First-principles data

HSE06 ΔSCF on r2SCAN+rVV10 geometries run on (101) face of alpha-cristobalite SiO2 carrying 4.9 hydroxyls per square nanometre as single silanols, C atom (in C12H29HfN3; bonded to 2 H, N and C; one of 5 alike) of the adsorbed product of the step O-Hf(NEt2)3* + H → O-Hf(NEt2)2(NEtCHMe)* + H2 (earlier: Hf(NEt2)4 binds at O-H and loses NEt2 as HNEt2), 0.61 nm⁻² coverage (remark: its lab check passed, but had no case like this; the product may have lower forms) finished: binding energy Eb of the carbon 1s level with respect to the vacuum level of the surface without adsorbates (calibrated to one measured line) = 290.76 eV
optB88-vdW//rev-vdW-DF2 run on the reaction MoO2Br2* + Si* → MoO2Br* + SiBr* on Si-terminated hexagonal MoSi2(10-11) (remark: the same calculation in rev-vdW-DF2 missed its lab check) finished: barrier height from the separately adsorbed reactants = 0.82 eV
r2SCAN meta-GGA run on a-In-Zn-O (cation ratio In:Zn = 1:3), Zn atom (bonded to 3 O; to 4 O without the defect; 2.51 Å from the defect) at an O vacancy holding two H (charge +2; as one H on metal and a hydroxyl; the missing O was bonded to 1 In and 3 Zn; nearest metals Zn at 1.9 Å, Zn at 1.9 Å, In at 2.4 Å, Zn at 2.5 Å and Zn at 3.0 Å) (remark: such values missed their lab check; a learned potential made the glass) finished: ⁶⁷Zn NMR quadrupolar coupling parameter C_Q = 48.4 MHz, asymmetry ηQ of the quadrupole coupling tensor = 0.41
DFT (PBEsol) run on La:Hf0.5Zr0.5O2 in the antipolar Pbca phase, 6.25 cation% La, with compensating V_O on 1.56% of O sites, stress-free, Hf15Zr15La2O63 SQS supercell, one configuration (remark: not checked against measurements) finished: smallest pseudocubic lattice constant = 5.036 Å, second-longest pseudocubic lattice parameter = 5.103 Å, pseudocubic long-axis length = 5.260 Å